Simulation summary

1. Li2NaBN2 (I4/mmm): HSEsol computed energy band gap 3.39 eV
2. CoSc2 (I4/mcm), at the lattice parameters of Nb2Co: PET-OMat-S (machine-learned potential) min. optical phonon freq. at Γ (imag. as negative) -27.14 cm^-1
3. SnZr2HfO8 (P-42m): DFT (r2SCAN) (remark: doubtful: two programs disagree under PBEsol) orientationally averaged effective hole mass (harmonic average) 2.950 m_e
4. 2H-gallium arsenide: DFT (r2SCAN) θD^el 346.7 K [lab value: GaAs (F-43m): Debye temperature = 345 K]
5. AuYS2 (R-3m): rev-vdW-DF2 computed direct gap Eg,dir 2.405 eV
6. ordered Cd0.5Zn0.5S0.5Se0.5 (R3m), ε_[0001] = -4.5%, uniaxial: DFT (r2SCAN) cell parameter a 4.108 angstrom, c lattice constant 19.39 angstrom, ρ_calc 5.077 g/cc, average nearest-neighbor distance ⟨dNN⟩ 2.438 angstrom, smallest first-neighbour distance of selenium 2.408 angstrom, distance from Se to its farthest first-shell neighbor 2.576 angstrom
7. AlPtHf (P63/mmc): AM05 N(E) within ~0.2 eV of EF 0.767 states/eV per atom
8. AuGeAs (R3m): hybrid DFT (HSE06) computed direct gap Eg,dir 1.972 eV, orientationally averaged effective hole mass (harmonic average) 0.219 m_e